the reactant complex of the gas-phase ligand exchange NiHCl + BH3 → NiH2 + BH2Cl, triplet
functional: ωB97X-D3(BJ)
scissile Ni–Cl bond distance: 2.09 angstrom
MBO of the Ni–Cl bond that breaks in the reaction: 1.12
scissile B–H bond distance: 1.28 angstrom
MBO of the B–H bond that breaks in the reaction: 0.68
Ni-H bond distance (bond that forms during the reaction): 1.78 angstrom
Ni-H Mayer bond order (bond formed by the reaction): 0.31